When Pr2Co3Al9 (Cmcm) is calculated with r2SCAN, the G is 75 GPa and the Young's modulus (Y) is 184 GPa.